Computed values

Mo-Ni-Pt compound MoNi4Pt3 [Immm] by DFT (r2SCAN) → site moments (Mo) 0.18 μB
europium silicide EuSi6 [Cmcm] by DFT (r2SCAN) → site moments (Eu) 6.84 μB
cobalt iron tin oxide Co2FeSnO6 [R3] by r2SCAN+U → site moments (Fe) 3.98 μB
cesium vanadium chloride Cs6VCl8 [Fm-3m] by r2SCAN+U+rVV10 → site moments (V) 2.56 μB
W-Cr-Ga compound WCr2Ga [P4/mmm] by DFT (r2SCAN) → site moments (W) -0.71 μB, site moments (Cr) 1.86 μB, site moments (Ga) -0.08 μB
barium silver fluoride Ba2AgF6 [Cmce] by DFT (r2SCAN) → site moments (Ag) 0.56 μB
Ta-V-Co compound TaVCo2 [P4/mmm] by DFT (r2SCAN) → site moments (Ta) 0.10 μB, site moments (V) 0.67 μB, site moments (Co) 1.59 μB
Y-Ni-Ga compound Y5Ni2Ga [I4/mcm] by DFT (r2SCAN) → site moments (Ga) 0.04 μB
thallium magnesium plutonium bromide TlMgPuBr6 [P-31c] by r2SCAN+rVV10 → site moments (Pu) 4.80 μB
barium iron titanium oxide Ba3Fe2TiO9 [P-3m1] by r2SCAN+U → site moments (Fe) 3.61 μB, site moments (Ti) 0.06 μB
Mn-Ni-Pt compound MnNi4Pt4 [I4/mmm] by DFT (r2SCAN) → site moments (Mn) 3.69 μB, site moments (Ni) 0.91 μB, site moments (Pt) 0.30 μB
Mg-Zr-Co compound MgZr3Co8 [R3m] by DFT (r2SCAN) → site moments (Mg) -0.06 μB